DFT results

asymmetric 43.2° grain boundary (5 -8 4)/(-10 -2 1) (Σ35) in fcc Cu by r2SCAN (remark: not checked against measurements) → grain-boundary energy γGB 1.03 J/m²
Cu2La in #191, after r2SCAN structural relaxation by r2SCAN + spin-orbit coupling + Boltzmann transport with a constant relaxation time (remark: the same calculation in r2SCAN missed its lab check on Hall coefficients for a constant mean free path; the mean Hall coefficient's sign depends on the scattering that is assumed) → initial slope dρ_H/dB of the ordinary Hall resistivity for B ∥ a at 295 K (negative if electron-like) -0.869 ×10⁻¹⁰ m³/C, low-field ordinary Hall coeff. (295 K, B ∥ c, n-type negative) -1.19 ×10⁻¹⁰ m³/C, orientationally averaged weak-field ordinary Hall coefficient at 295 K -0.977 ×10⁻¹⁰ m³/C
β-Ga2O3 in C2/m, N on O's site next to a vacancy of Ga, charge +4, at a 4-fold site of Ga and a 4-fold site of O, C1 but nearly Cs symmetry, local vibrational mode: the 3rd highest of 3, mostly of atoms other than the defect's N by PBEsol at r2SCAN's lattice (remark: its lab check passed, but had no case like this) → harmonic frequency 1066 1/cm
bare monoclinic HfO2(-111), ordered monolayer of the sulfonic acid C18H38O3S (R-SO3H → RSO3* + H*, R = octadecyl, H* on a surface anion), 2.29 molecules per nm², 1 per cell by r2SCAN+rVV10 on rev-vdW-DF2 geometries (remark: this kind of calculation missed its lab check; such changes were mostly too negative) → vacuum level shift ΔE_vac on coating, excluding band bending -1.29 eV